[r2SCAN] Ir2LaSi (001) in Cmcm, outermost layer Ir2LaSi, subsurface Ir2LaSi: surface energy = 1.81 J/m²
[r2SCAN] Tm2Ni2Sn in P4/mbm, (100) surface, ending in Tm over Ni: surface energy = 1.46 J/m²
[r2SCAN] Pb(OH)Cl in Pnma, (100) surface, ending in PbH over O: surface energy = 0.21 J/m²
[r2SCAN] VTi3N4 (110) in Cmmm, outermost layer half a layer of TiV, subsurface 2 N: surface energy = 2.95 J/m²